Simulation summary

Task: estimate the r²SCAN result for Zr2RuGa3 (P63/mmc).
Answer: shear modulus 88.2 GPa, Young's modulus 221 GPa, Poisson ratio 0.26, density 8.17 g/cm³, hydrostatic bulk modulus 150 GPa and universal anisotropy index 0.23